Calculated properties

According to r2SCAN meta-GGA, intermetallic Fe3Ni2Pt4 in C2/m, monoclinic has a μ0M of 1.21 T and a DOS spin polarization at EF of -58 %.
At the r2SCAN+U level, Zn2CrWO6 in P21/c shows a μ0M of 0.46 T.
At the r2SCAN meta-GGA level, the lithium thallium iridium oxide LiTl2IrO6 in C2/m, monoclinic shows a μ0M of 0.19 T and a DOS spin polarization at EF of -11 %.
At the r2SCAN meta-GGA level, intermetallic MgMnAl9 in P63/mmc, hexagonal shows a μ0M of 0.12 T and a DOS spin polarization at EF of -41 %.
According to r2SCAN+U, the sodium indium vanadium fluoride Na2InVF8 in Cmmm, orthorhombic has a μ0M of 0.14 T.
At the r2SCAN meta-GGA level, intermetallic La3Ir4Sn4 in I-43m, cubic shows a μ0M of 0.044 T and a DOS spin polarization at EF of 78 %.
At the r2SCAN meta-GGA level, Cr4ZnGeC2 in P-6m2, hexagonal shows a μ0M of 0.071 T and a DOS spin polarization at EF of -31 %.
At the r2SCAN meta-GGA level, intermetallic MnNi2Pd9 in P4/mmm, tetragonal shows a μ0M of 0.64 T and a DOS spin polarization at EF of -67 %.
According to r2SCAN meta-GGA, Sc5CuAl4 in P4/mmm has a μ0M of 0.001 T and a DOS spin polarization at EF of 12 %.
According to r2SCAN meta-GGA, intermetallic Fe3Zn4 in P63/m, hexagonal has a μ0M of 1.02 T and a DOS spin polarization at EF of -19 %.
At the r2SCAN+U level, NpPu4O10 in I4/m shows a μ0M of 1.12 T.
According to r2SCAN+rVV10, the cesium cerium copper sulfide CsCe2CuS4 in Cmcm, orthorhombic has a μ0M of 0.056 T.
According to r2SCAN+U, Cs2PuBr4F2 in P-1, triclinic has a μ0M of 0.15 T.
According to r2SCAN meta-GGA, intermetallic ScCo8 in I4/mmm, tetragonal has a μ0M of 1.44 T and a DOS spin polarization at EF of -53 %.
At the r2SCAN+U level, the lanthanum iron oxide La3Fe2O10 in C2/m, monoclinic shows a μ0M of 0.42 T and a DOS spin polarization at EF of -100 %.
According to r2SCAN+U, Cu3MgCo4O12 in Im-3 has a μ0M of 0.026 T and a DOS spin polarization at EF of -32 %.
According to r2SCAN meta-GGA, intermetallic CrRu3 in P63/mmc, hexagonal has a μ0M of 0.17 T and a DOS spin polarization at EF of 3 %.
According to r2SCAN meta-GGA, CrMn2Fe6 in C2/m has a μ0M of 1.97 T and a DOS spin polarization at EF of -32 %.
According to r2SCAN meta-GGA, Ti3Te in I-4 has a μ0M of 0.029 T and a DOS spin polarization at EF of -12 %.
At the r2SCAN+rVV10 level, C5H11CoNO7S in P21, monoclinic shows a μ0M of 0.15 T.
At the r2SCAN meta-GGA level, intermetallic NiRhPtZn in I-4m2, tetragonal shows a μ0M of 0.38 T and a DOS spin polarization at EF of -30 %.
At the r2SCAN meta-GGA level, Y2Sc2Sn2O in I4/mmm shows a μ0M of 0.12 T and a DOS spin polarization at EF of 11 %.
According to r2SCAN meta-GGA, intermetallic La5Ir2Sn in I4/mcm, tetragonal has a μ0M of 0.020 T and a DOS spin polarization at EF of 2 %.
According to r2SCAN+rVV10, the potassium cerium bismuth telluride K3CeBi2Te6 in C2/m, monoclinic has a μ0M of 0.026 T.